Simulation summary

| Formula | Space group | Functional | Bulk modulus [GPa] |
|---|---|---|---|
| CuMnI3 | C2221, orthorhombic | r2SCAN+rVV10 | 21 |
| TiSiS | P4/nmm, tetragonal | r²SCAN | 137 |
| ScCoAl5 | I4/mmm | r²SCAN | 105 |
| Ti3Ni3BP2 | P-62m, hexagonal | r²SCAN | 211 |
| LiHf2Al3 | R-3m, rhombohedral | r²SCAN | 108 |
| PbICl | P-62m, hexagonal | r2SCAN+rVV10 | 37 |
| CsTi2O3N | P-1, triclinic | r2SCAN+rVV10 | 86 |
| BaRu4B4 | P42/n | PBE | 198 |